First-principles data

Crystal, Case, Functional, C_Q(⁶⁹Ga) [MHz], Local spin population from Voronoi analysis [electrons]
wurtzite GaN, "Be_i-Fe_Ga complex, charge +1, spin 2, about Cs symmetry, nucleus: Ga with 4 N at 1.92 to 1.96 Å, 3.23 Å from the atom with the most spin", PBEsol on HSE06 geometries, 4.65, 0.013